BaO (space group F-43m) by r²SCAN → density 4.895 g/cm³, mean distance to the nearest neighbour 2.566 Å, lattice constant a 5.925 Å, shortest distance from Ba to another atom 2.566 Å [experimental value: BaO (cubic, Fm-3m): density 5.992 g/cm³ (single crystal, 298 K)]
AuF6K (space group R-3m, No. 166) by CAM-B3LYP → computed band gap 7.89 eV
GePt2SiTi2 (space group R3m, No. 160) by r²SCAN → volume 17.2 Å³ per atom
Zr3Zn2In (space group P4/mmm) by r2SCAN+SOC → density of states within about 0.2 eV of the Fermi level 0.814 states/eV per atom
Al6NbPt4Ta (space group I4/mmm, No. 139) by PET-OMat-S (machine-learned potential) → volume 15.7 Å³ per atom
NbSi6TaTi (space group P2, No. 3) by PET-MAD-S 1.6 (machine-learned potential) → volume 14.2 Å³ per atom
Fe2IKO6 (space group R3, No. 146) by vdW-DF2 → largest spin moment on one atom 3.651 μB
AuGa3Mg2 (space group Pmm2, No. 25) by HSE12+SOC → volume 18.4 Å³ per atom
CdK4P2 (space group R-3m, No. 166) by PET-OMAD-S (machine-learned potential) → shear modulus (Hill average) 7.82 GPa, Young's modulus (Hill average) 20.24 GPa, elastic constant C11 29.06 GPa, elastic constant C12 9.84 GPa, elastic constant C13 7.82 GPa, elastic constant C33 39.38 GPa
Si7Sn3 (space group I-4m2, No. 119), at 1.5 GPa by r²SCAN → density of states within about 0.2 eV of the Fermi level 0.118 states/eV per atom
AsB4P2Sb (space group Amm2, No. 38) by GGA-PBEsol → volume 13.5 Å³ per atom
AsRbS2 (space group Cc, No. 9) by SCAN+rVV10 → volume 30.8 Å³ per atom
CuNiPdSn2 (space group P3m1, No. 156) by optB86b-vdW → volume 17.4 Å³ per atom
Br4CaInTl (space group Cm, No. 8) by PET-OMAD-S (machine-learned potential) → energy of formation -1.38 eV per atom
HfSi4Ti2W (space group Pm, No. 6) by r²SCAN → mean distance from the W site to its 7 nearest neighbours 2.647 Å
PdAl4Si (space group I41/amd) by GGA-PBEsol → bulk modulus 99 GPa
Cl5Cs2GeI (space group I4mm, No. 107) by N12 → volume 34.4 Å³ per atom
IrTa (space group Cmmm, No. 65) by TASK → density of states within about 0.2 eV of the Fermi level 0.650 states/eV per atom, mean Fermi velocity 5.218 10⁵ m/s
Mg2Hf2Pd (space group I4/mmm) by GGA-PBEsol → elastic constant C33 90.38 GPa, elastic constant C44 58.30 GPa, Poisson's ratio (Hill average) 0.329, longitudinal speed of sound in a polycrystal 3.515 km/s, transverse speed of sound in a polycrystal 1.776 km/s, elastic Debye temperature 218.8 K
NbO7Sc2Si (space group Cm, No. 8) by GGA-PBEsol → shear modulus (Hill average) 48.41 GPa, Young's modulus (Hill average) 129.6 GPa, Poisson's ratio (Hill average) 0.338, longitudinal speed of sound in a polycrystal 7.169 km/s, transverse speed of sound in a polycrystal 3.544 km/s, elastic Debye temperature 508.4 K
PdAuCuIn (space group P-1) by DFT-LDA → density of states within about 0.4 eV of the Fermi level 0.338 states/eV per atom
CaZn4Se4Te (space group Imm2) by GGA-PBEsol (remark: doubtful) → mean electronic relative permittivity 7.076, long-wavelength refractive index (mean over directions) 2.660
Hg2MgS3 (space group Immm, No. 71), on the lattice of MgCd2S3 by optB86b-vdW → computed band gap 0.00 eV
CaGa2S2Te2 (space group C2, No. 5) by r2SCAN+D3(BJ)-ATM → mean electron mass 0.49 electron masses
HfPdTiZr (space group P4mm, No. 99) by AM05+SOC (remark: doubtful: it includes the strain energy of another functional's geometry) → energy of formation -0.32 eV per atom
Pt8W (space group I4/mmm, No. 139) by GFN1-xTB (tight binding) → elastic constant C44 37.72 GPa, Poisson's ratio (Hill average) 0.434, longitudinal speed of sound in a polycrystal 3.437 km/s, transverse speed of sound in a polycrystal 1.175 km/s, elastic Debye temperature 154.2 K
weberite-type La3O7Ta, -0.5% uniaxial strain along [100] by GGA-PBEsol → energy relative to the unstrained cell 0.201 meV/atom, uniaxial stress, positive in tension -0.873 GPa
CoLa2NiO6 (space group R-3, No. 148) by r2SCAN+rVV10 → largest spin moment on one atom 1.462 μB, energy of mixing from LaNiO3 and LaCoO3 in the R-3c structure -11.05 meV/atom
GaAsSiS (space group P3m1) by r2SCAN+rVV10 → mean electron mass 0.48 electron masses
CsNa2NbO4 (space group I-42m, No. 121) by HISS → computed band gap 6.28 eV
Pd3W (space group P6_3/mmc, No. 194) by GGA-PBEsol → volume 14.6 Å³ per atom
CuAgHgSnSe4 (space group I-4) by DFT-LDA → bulk modulus 63 GPa